r2SCAN+D3(BJ) run on Mg2Cd3S3Te2(11-20) slab (space group R3m), 8.5 Å film finished: theoretical band gap = 2.1 eV
DFT-HSE06 run on LaPtGa2(001) slab (space group Cmcm), 8.6 Å film finished: theoretical band gap = 0.0 eV
rVV10 run on FeCuO (space group P4/nmm), sheet, 2 layers (remark: not the ground state) finished: cleavage energy = 0.9 J/m2
DFT-r2SCAN run on BaLaCuS2Se (space group Cmcm), Cl substituting for Se, 1 in 6 finished: substitution energy = 0.4 eV